First-principles data

Formula, Symmetry, Functional, Bulk modulus [GPa]
Ti₃RhB₄, Pmmm, PBE, 232
LiEuH3, Pm-3m, r2SCAN, 49
Y₂RuIrGa₂, P2₁/m, PBE, 115
LaOs₂Si₂B, P4/mmm, r2SCAN, 188
Ti₂Nb₃Re₂Cu, P4/mmm, r2SCAN, 199
TlAuF4, I4/mcm, r2SCAN+rVV10, 30
Li₂BeSi, F4̄3m, r2SCAN, 66
YNiGa₄, Cmcm, r2SCAN, 98